Computed values

[r2SCAN ΔSCF on r2SCAN+rVV10 geometries] bare TiN(100) surface, surface Ti atom (bonded to 5 N, and to 2 N of the adsorbate; 0.2 Å above the adsorbate-free surface's top heavy atom) beside intact adsorbed N2O, coverage 0.86 × 10¹⁴ cm⁻² (remark: its lab check passed, but had no case like this; at best metastable, as a reacted form is lower): Ti 2p3/2 binding energy shift relative to the substrate peak = 0.35 eV, Ti 2p3/2 XPS shift due to initial-state effects, measured from the substrate's own peak = 0.23 eV, final-state (screening) contribution to the Ti 2p3/2 binding energy shift from the substrate line = 0.12 eV
[RPBE ΔSCF on r2SCAN+rVV10 geometries] clean C54-TiSi2(001), surface Ti atom (bonded to H and 8 Si, and to C and Ru of the adsorbate; level with the adsorbate-free surface's top heavy atom; one of 2 alike) beside intact adsorbed RuCp2, coverage 0.64 × 10¹⁴ cm⁻² (remark: its lab check passed, but had no case like this; the thin slab distorts; the surface is metastable, as it has a lower form; partly dissociated, with a bond stretched by over 18%): Ti 2p3/2 binding energy shift relative to the substrate peak = 0.49 eV
[PBEsol ΔSCF on r2SCAN+rVV10 geometries] hydroxylated anatase TiO2(001), with 4.7 terminal OH per nm², Ti atom (in C6H18N3Ti; bonded to 3 N, and to O of the surface) of the adsorbed product of the step O-H* + Ti(NMe2)4 → O-Ti(NMe2)3* + HNMe2, coverage 0.78 per nm² (remark: not checked against measurements; the real surface's full reconstruction is left out; the product may have lower forms; less sure for a transition metal in a compound): core-level Ti 2p3/2 binding-energy shift (relative to Ti bonded to 4 N in gaseous Ti(NMe2)4) = 0.42 eV